- monoclinic Na₂SrMg(PO₄)₂ (space group C2/c), 300 K: r2SCAN frequency below which phonons contribute 50% of κL 75 cm^-1, frequency below which phonons contribute 90% of κL 242 cm^-1
- rhombohedral Zr₂FeNiSb₂ (space group R3m), 600 K: r2SCAN frequency at which the normalised accumulated lattice thermal conductivity for 100 nm crystallites reaches 50% 108 cm^-1, frequency at which the normalised accumulated lattice thermal conductivity for 100 nm crystallites reaches 90% 168 cm^-1
- orthorhombic K₂SnO₂ (space group P2₁2₁2₁): HSE06 ε_inf 3.41, index of refraction (n) 1.85, birefringence 0.044, normal-incidence reflectivity from ε∞ 0.088, electronic polarizability 11.6 Å³ per formula unit
- tetragonal DyRu₄B₄ (space group I4₁/acd): PBEsol maximum phonon energy 98 meV
- orthorhombic Ca₂ZnAsP (space group Cmc2₁), 600 K: r2SCAN lattice contribution to the thermal conductivity parallel to a 2.1 W/(m·K), lattice thermal conductivity along the b axis 0.98 W/(m·K), κL along c 1.4 W/(m·K)
- monoclinic KCo(HCO₂)₃ (potassium cobalt formate) (space group C2/c): r²SCAN+U r.m.s. amplitude of vibration of oxygen parallel to the a axis at 298 K 0.144 Å, square root of the b-axis mean-square displacement of O at 298 K 0.134 Å, root-mean-square displacement of oxygen along the c axis at 298 K 0.148 Å
- cubic Ba₂PdZrO₆ (space group Fm3̄m): r2SCAN wavenumber of the highest-lying longitudinal polar phonon 698 cm^-1
- monoclinic FeSbSe (space group P2₁/c): r2SCAN average on-site force constant of Fe 235 N/m, average on-site force constant of Sb 165 N/m, average on-site force constant of Se 195 N/m
- antiperovskite Ca₃SnO (space group Pm3̄m): r2SCAN Ca RMS displacement per axis at 298 K 0.095 Å, Sn RMS displacement per axis at 298 K 0.085 Å, O RMS displacement per axis at 298 K 0.084 Å
- monoclinic BiMnWO₆ (space group Cc), 300 K: r²SCAN+U frequency at which the normalised accumulated lattice thermal conductivity for 100 nm crystallites reaches 50% 54 cm^-1, frequency at which the normalised accumulated lattice thermal conductivity for 100 nm crystallites reaches 90% 287 cm^-1
- monoclinic MgMn₂Ge₄O₁₂ (space group C2): r²SCAN+U and HSE06 wavenumber of the highest-lying longitudinal polar phonon 963 cm^-1
- rhombohedral Zr₅C₄N (space group R3̄m): r2SCAN plasma frequency along the a axis 4.3 eV, plasma energy along the c axis 3.0 eV